With r²SCAN, we obtain for ytterbium-doped AlN, hexagonal BN-like polymorph with planarity enforced, 8.33% cation-site doping (stress-free, one quasi-random Al44Yb4N48 cell) (remark: the same calculation in HSE06 missed its lab check; 4f levels left out) a theoretical band-gap energy (counting any defect levels) of 3.5 eV. With PBEsol on HSE06 geometries, we obtain for an interstitial Ti atom in monoclinic HfO2 (#14) (charge +3, spin 1/2, about C1 symmetry, nucleus: Hf with 7 O at 2.02 to 2.27 Å and 1 Ti at 2.69 Å, 2.69 Å from the atom with the most spin) (remark: hardly checked against measurements for such a metal; the isotropic part lacks core polarization) a ¹⁷⁷Hf Fermi contact hyperfine interaction of -1.15 MHz and an axial part (A∥ − A_iso)/2 of the ¹⁷⁷Hf hyperfine tensor of 3.23 MHz. Calculations on the reaction MoCp2H2 → MoH(C5H5)2* + H* (MoCp2H2 = bis(cyclopentadienyl)dihydridomolybdenum) on amorphous MoO3 with 4.1 OH per nm² (a model of molybdenum's native oxide) (1.46 nm² cell) with optB88-vdW//r2SCAN+rVV10 (remark: r2SCAN+rVV10 missed its lab check on barriers; one patch of a glass that a learned potential made; the path was followed in a higher electronic state) yield a transition-state energy relative to the adsorbed state of 1.05 eV and an energy of the transition state with respect to the separated reactants of -1.00 eV. With PBE0-D3(BJ)//ωB97X-D3(BJ), we obtain for the gas-phase dissociative electron attachment e⁻ + ZnMe(CH2tBu) → ZnMe⁻ + CH2tBu (remark: not checked against measurements) a thermodynamic threshold (T = 0 K) of 2.13 eV. Calculations on a Ga atom (bonded to 4 O; 2.91 Å from the defect) at an O vacancy holding one H (charge +1; as H on metal; the missing O was bonded to 1 In and 3 Ga; nearest metals Ga at 2.0 Å, In at 2.3 Å, Ga at 2.4 Å, Ga at 2.9 Å and In at 3.6 Å) in amorphous In-Ga oxide (In:Ga = 1:5) with LAK on r2SCAN geometries (remark: such values missed their lab check; a learned potential made the glass) yield a ⁷¹Ga quadrupolar coupling constant C_Q of 13.2 MHz. Calculations on an interstitial Mn atom in ordered Ge0.25Si0.75 (#115) (an ordered alloy) with r2SCAN with HSE06 band edges (remark: a lower state may be missing; less sure for a partly filled d or f shell; this method missed its lab check) yield a (+1/0) charge transition level above the VBM of 0.74 eV and a (+1/0) charge transition level below the CBM of 0.19 eV. Calculations on the reaction O-H* + Hf(NMe2)4 → O-Hf(NMe2)3* + HNMe2 (Hf(NMe2)4 = tetrakis(dimethylamido)hafnium) at a full inhibitor layer of (dimethylamino)trimethylsilane (bound by SiMe3(NMe2) + H* → SiC3H9* + C2H7N; 2.0 per nm²) on β-Si3N4(0001) with 6.0 OH and 6.0 NH per nm² (1.50 nm² cell, gas at 10 Pa) with transition-state theory on HSE06-D3(BJ)//r2SCAN+rVV10 (remark: not checked against measurements; from a constrained structure, not a true saddle; the slab has a lower form; with estimated vibrations) yield a common logarithm of the net per-site reaction rate in s⁻¹ at 150 °C, competition from other reactions ignored of -12.0, a common logarithm of the net per-site reaction rate in s⁻¹ at 250 °C, competition from other reactions ignored of -10.2 and a common logarithm of the net per-site reaction rate in s⁻¹ at 350 °C, competition from other reactions ignored of -9.0. Calculations on an isolated pair of neutral Ag and In atoms (lowest electronic state found, classical scattering by the repulsive part of the potential, by centre-of-mass energy) with scalar-relativistic CCSD(T) (remark: not checked against measurements) yield a transport cross section at 100 eV of 5.41 Å² and a transport cross section at 300 eV of 3.50 Å².